4H-SiC (space group P63mc), Ni on Si's site, 4H polytype, charge 0, spin 1, on the hexagonal site of Si, about Cs symmetry, nucleus: C with 3 Si at 1.87 to 1.91 Å and 1 Ni at 1.95 Å, 1.95 Å from the atom with the most spin, mean of 2 alike
functional: HSE06
¹³C isotropic hyperfine parameter a$_{iso}$: 3.63 MHz
dipolar ¹³C hyperfine coupling constant T (A∥ = a$_{iso}$ + 2T): -4.83 MHz
spin-up minus spin-down electron count in the atom's Voronoi cell: -0.011 electrons
net p-electron spin within the atom's projector augmented-wave sphere: -0.015 electrons

C (space group Fd$\bar{3}$m), Ti$_{C}$, charge -1, spin 1/2, about D2d symmetry, nucleus: C with 4 C at 1.54 Å, 4.36 Å from the atom with the most spin, mean of 8 alike
functional: HSE06
¹³C isotropic hyperfine parameter a$_{iso}$: 1.80 MHz
dipolar ¹³C hyperfine coupling constant T (A∥ = a$_{iso}$ + 2T): 0.27 MHz
spin-up minus spin-down electron count in the atom's Voronoi cell: 0.001 electrons